formula; space group; system; theory; result
Hf2CoNi2Si4; Imm2; at 10 GPa; DFT-PBE; "longest Co–X distance (X = first-shell neighbor) 2.815 Å; ΔV/V0 -10.99 %"
monoclinic Ni6PtCo3Fe2; Pm; (010) in-plane biaxial strain of -2%; DFT-PBEsol; "longest Co–X distance (X = first-shell neighbor) 2.553 Å; ε⊥ (normal to the (010) plane) 2.453 %"
FeCoNi; Imm2; +3% uniaxial strain along [010]; DFT (LDA); "longest Co–X distance (X = first-shell neighbor) 2.467 Å; average strain perpendicular to the loading direction -1.022 %"
orthorhombic CoSb2; Pnnm; +2% strain applied along the [010] axis; DFT-PBEsol; "longest Co–X distance (X = first-shell neighbor) 2.546 Å; average strain perpendicular to the loading direction -0.348 %"
Co3NiSi8; Cmmm; -0.5% biaxial strain in the (001) plane; DFT (LDA); "longest Co–X distance (X = first-shell neighbor) 2.290 Å; ε⊥ (normal to the (001) plane) 0.447 %"
CoNi3Ge2Si2; Pm; +1% uniaxial strain along [001]; DFT (r2SCAN); longest Co–X distance (X = first-shell neighbor) 2.841 Å
Fe3Co2Pd5; C2/m; -0.8% biaxial strain in the (100) plane; DFT-PBE; "longest Co–X distance (X = first-shell neighbor) 2.701 Å; ε⊥ (normal to the (100) plane) 0.670 %"
orthorhombic CoFe4; Fmmm; (001) in-plane biaxial strain of +2%; DFT-PBEsol; "longest Co–X distance (X = first-shell neighbor) 2.474 Å; ε⊥ (normal to the (001) plane) -1.537 %"
orthorhombic CoMnB2; Pmn21; -0.5% strain applied along the [100] axis; DFT-PBEsol; "longest Co–X distance (X = first-shell neighbor) 2.117 Å; average strain perpendicular to the loading direction 0.170 %"
orthorhombic NiPtCoFe; Pmmm; -1% strain applied along the [010] axis; DFT-PBEsol; "longest Co–X distance (X = first-shell neighbor) 2.580 Å; average strain perpendicular to the loading direction 0.386 %"
monoclinic CuCoTe3; C2/m; (001) in-plane biaxial strain of +1%; rev-vdW-DF2; "longest Co–X distance (X = first-shell neighbor) 2.594 Å; ε⊥ (normal to the (001) plane) -1.237 %"
orthorhombic Ni4CoMn3; Cmmm; (001) in-plane biaxial strain of -1.6%; DFT-PBE; "longest Co–X distance (X = first-shell neighbor) 2.701 Å; ε⊥ (normal to the (001) plane) 1.518 %"